DFT results

Compound & Space group & Case & Method & Result \\
\hline
LiNbO3 & Pna2_1 & biaxially strained by -1.2% in the (001) plane & DFT-PBEsol & maximum first-shell bond length around lithium 2.369 Å; perpendicular strain ε⊥ along the (001) normal 0.685 % \\
monoclinic BLiO2 & - & -1.5% axial strain in the [001] direction & DFT-PBEsol & maximum first-shell bond length around lithium 1.982 Å; mean ε_trans 0.047 % \\